1T-PdTe2 was studied in DFT-r2SCAN, where its width of the hyperbolic range of photon energy equals 0.00 eV, its chroma C* equals 3, its lightness L* equals 91, its redness a* equals -1, its yellowness b* equals 3 and its least plasma energy over polarisations equals 5.28 eV.

Within DFT-r2SCAN, Mg4Pt3 (P4/mmm) is found to have a width of the hyperbolic range of photon energy of 0.00 eV, a chroma C* of 9, a lightness L* of 86, a redness a* of 0.00, a yellowness b* of 9 and a least plasma energy over polarisations of 3.33 eV.

Lu5PtTe4 (R-3m) was studied in r2SCAN+rVV10, where its width of the hyperbolic range of photon energy equals 0.00 eV, its chroma C* equals 17, its lightness L* equals 64, its redness a* equals 5, its yellowness b* equals 16 and its least plasma energy over polarisations equals 2.19 eV.

Within r2SCAN+rVV10, BaPb2 (P-3m1) is found to have a width of the hyperbolic range of photon energy of 0.00 eV, a chroma C* of 2, a lightness L* of 77, a redness a* of -1, a yellowness b* of -1 and a share of sunlight that a flat surface absorbs of 50 %.

LiMgIn2 (P4/mmm) was studied in DFT-r2SCAN, where its width of the hyperbolic range of photon energy equals 0.00 eV, its chroma C* equals 8, its lightness L* equals 85, its redness a* equals 7, its yellowness b* equals -4 and its least plasma energy over polarisations equals 7.20 eV.

Ta3CAs (Cmcm) was studied in DFT-r2SCAN, where its width of the hyperbolic range of photon energy equals 0.00 eV, its chroma C* equals 3, its lightness L* equals 75, its redness a* equals 3, its yellowness b* equals 0.00 and its least plasma energy over polarisations equals 3.81 eV.

Li12BaSn (Fm-3c) was studied in DFT-r2SCAN, where its width of the hyperbolic range of photon energy equals 0.00 eV, its chroma C* equals 18, its lightness L* equals 87, its redness a* equals 3, its yellowness b* equals 18 and its least plasma energy over polarisations equals 2.80 eV.

LiMg2Ga2 (P4/m) was studied in DFT-r2SCAN, where its width of the hyperbolic range of photon energy equals 0.00 eV, its chroma C* equals 2, its lightness L* equals 87, its redness a* equals 1, its yellowness b* equals -1 and its least plasma energy over polarisations equals 5.92 eV.

ZrGeSb (P4/nmm) was studied in DFT-r2SCAN, where its width of the hyperbolic range of photon energy equals 0.00 eV, its chroma C* equals 2, its lightness L* equals 76, its redness a* equals 0.00, its yellowness b* equals -2 and its least plasma energy over polarisations equals 2.38 eV.

ScFeCoSi2 (I-4m2) was studied in DFT-r2SCAN, where its width of the hyperbolic range of photon energy equals 0.00 eV, its chroma C* equals 5, its lightness L* equals 70, its redness a* equals 5, its yellowness b* equals 1 and its least plasma energy over polarisations equals 3.87 eV.

Within DFT-r2SCAN, SrIr2B2 (Fddd) is found to have a width of the hyperbolic range of photon energy of 0.00 eV, a chroma C* of 1, a lightness L* of 70, a redness a* of 0.00, a yellowness b* of -1 and a least plasma energy over polarisations of 1.90 eV.

Within DFT-r2SCAN, LiAuIn4 (I422) is found to have a width of the hyperbolic range of photon energy of 0.00 eV, a chroma C* of 1, a lightness L* of 94, a redness a* of -1, a yellowness b* of 1 and a least plasma energy over polarisations of 7.48 eV.

CaCd2In (Fm-3m) was studied in DFT-r2SCAN, where its width of the hyperbolic range of photon energy equals 0.00 eV, its chroma C* equals 4, its lightness L* equals 86, its redness a* equals 3, its yellowness b* equals -3 and its least plasma energy over polarisations equals 6.66 eV.

Within r2SCAN+rVV10, KTaTe2 (P21/m) is found to have a width of the hyperbolic range of photon energy of 0.12 eV, a chroma C* of 7, a lightness L* of 63, a redness a* of 1, a yellowness b* of -6 and a share of sunlight that a flat surface absorbs of 68 %.

Within DFT-r2SCAN, Na2CdBi (Fm-3m) is found to have a width of the hyperbolic range of photon energy of 0.00 eV, a chroma C* of 3, a lightness L* of 81, a redness a* of -3, a yellowness b* of 1 and a least plasma energy over polarisations of 5.01 eV.

ThB2C (R-3m) was studied in r2SCAN+rVV10, where its width of the hyperbolic range of photon energy equals 0.00 eV, its chroma C* equals 3, its lightness L* equals 75, its redness a* equals -2, its yellowness b* equals 3 and its least plasma energy over polarisations equals 3.51 eV.

Within DFT-r2SCAN, GeNbS4 (Amm2) is found to have a width of the hyperbolic range of photon energy of 0.00 eV, a chroma C* of 7, a lightness L* of 56, a redness a* of -1, a yellowness b* of -6 and a share of sunlight that a flat surface absorbs of 76 %.

Within DFT-r2SCAN, Na7HgCd (F222) is found to have a width of the hyperbolic range of photon energy of 0.00 eV, a chroma C* of 8, a lightness L* of 93, a redness a* of 0.00, a yellowness b* of 8 and a least plasma energy over polarisations of 4.15 eV.

Within DFT-r2SCAN, SnSbTe (P4/nmm) is found to have a width of the hyperbolic range of photon energy of 0.18 eV, a chroma C* of 1, a lightness L* of 90, a redness a* of 1, a yellowness b* of 1 and a least plasma energy over polarisations of 0.82 eV.

Within DFT-r2SCAN, Pt2PdSi (Cmcm) is found to have a width of the hyperbolic range of photon energy of 0.00 eV, a chroma C* of 4, a lightness L* of 78, a redness a* of 2, a yellowness b* of 3 and a least plasma energy over polarisations of 4.92 eV.

Al2Hf5N3 (R-3m) was studied in DFT-r2SCAN, where its width of the hyperbolic range of photon energy equals 0.00 eV, its chroma C* equals 3, its lightness L* equals 79, its redness a* equals 2, its yellowness b* equals 2 and its least plasma energy over polarisations equals 2.80 eV.

Within DFT-r2SCAN, Sr2Sb (I4/mmm) is found to have a width of the hyperbolic range of photon energy of 0.15 eV, a chroma C* of 13, a lightness L* of 62, a redness a* of -1, a yellowness b* of -13 and a share of sunlight that a flat surface absorbs of 70 %.

Within r2SCAN+rVV10, Ta2Te (P4/nmm) is found to have a width of the hyperbolic range of photon energy of 0.00 eV, a chroma C* of 5, a lightness L* of 76, a redness a* of 2, a yellowness b* of 5 and a least plasma energy over polarisations of 1.69 eV.

Mg3PdAl5 (P-62m) was studied in DFT-r2SCAN, where its width of the hyperbolic range of photon energy equals 0.00 eV, its chroma C* equals 1, its lightness L* equals 89, its redness a* equals 0.00, its yellowness b* equals -1 and its least plasma energy over polarisations equals 4.17 eV.